Computed values

Formula & Symmetry & System & Theory & Remark & Result \\
\hline
orthorhombic Ti2SO & #44 & +2% axial strain in the [100] direction & MACE-MPA-0 (machine-learned potential) & - & strain-induced change in total energy 3.544 meV/atom; uniaxial stress (tension positive) 4.143 GPa \\
cubic Sn2Hg & #225 & - & PBE & - & formation energy per atom 0.1 eV per atom \\
orthorhombic Ag3Au & #65 & - & PBEsol & doubtful & average electron speed at the Fermi level 11.38 10⁵ m/s \\
tetragonal InKSe2 & #115 & - & SevenNet-l3i5 (machine-learned potential) & doubtful: the cell is unstable against strain in DFT & elastic stiffness c44 2.79 GPa; ν (Hill average) 0.385; isotropic aggregate V_P 2.941 km/s; S-wave velocity of the polycrystalline material 1.270 km/s; elastic-constant Debye temperature T_D 128.0 K \\
monoclinic AgSbCl4 & #12 & biaxial ε_∥ = +1%, (100) plane & vdW-DF-cx & doubtful & hole conductivity effective mass (directional harmonic mean) 2.138 m0 \\
monoclinic Cu7AuO4 & #12 & - & PBE & - & ρ 6.951 g/cc; mean nearest-neighbour distance 1.889 Å; a-axis length 6.235 Å; cell parameter along the b axis 6.150 Å \\
normal spinel nickel aluminate & - & ε = +1.5% along [110], all other strain components zero & PBEsol & - & largest on-site spin moment 1.563 μ_B; strain-induced change in total energy 1.780 meV/atom; uniaxial stress (tension positive) 4.432 GPa \\
Ru4HfZrSi4 & P4/mmm & - & WC & - & D(E) averaged from about 0.2 eV below to about 0.2 eV above E_F 0.421 states/eV per atom \\
cubic RuVSi & #216 & - & PBEsol & - & D(E) averaged from about 0.2 eV below to about 0.2 eV above E_F 1.511 states/eV per atom; average electron speed at the Fermi level 2.262 10⁵ m/s \\
ZnSiPAs & R3m & -3% biaxial strain in the (0001) plane, other dimensions held & PBEsol & doubtful: it includes the strain energy of another functional's geometry & strain-induced change in total energy -1.740 meV/atom \\
MoSSe & - & sheet, -0.75% uniaxial strain in its plane, at right angles to a shortest lattice vector & HSE06@PBE & doubtful & ionization potential (IP) 6.2 eV \\
rhombohedral zinc silicon nitride (ZnSiN2) & #160 & - & r2SCAN & - & atomic volume 10 Å^3/atom \\